First-principles data

Calculations on Sc on Ga's site next to a vacancy of N in wurtzite GaN [P63mc] (charge -1, spin 1, about Cs symmetry, nucleus: Ga with 4 N at 1.94 to 1.95 Å, 5.08 Å from the atom with the most spin) with DD-PBE0 on HSE06 geometries (remark: the ground state is unsure; the isotropic part lacks core polarization) yield a Fermi contact term for ⁶⁹Ga of 40.0 MHz and an axial hyperfine coupling constant b of ⁶⁹Ga (with A∥ = a + 2b) of 2.47 MHz.
With PBEsol on HSE06 geometries, we obtain for Mo replacing Ga in β-gallium sesquioxide (charge 0, spin 3/2, on the Ga site with 6 O at a mean 2.00 Å, about Cs symmetry, nucleus: Ga with 4 O at 1.82 to 1.86 Å, 3.4 Å from the atom with the most spin, mean of 2 alike) (remark: the isotropic part lacks core polarization) a Fermi contact term for ⁶⁹Ga of 29.3 MHz and an axial hyperfine coupling constant b of ⁶⁹Ga (with A∥ = a + 2b) of 0.94 MHz.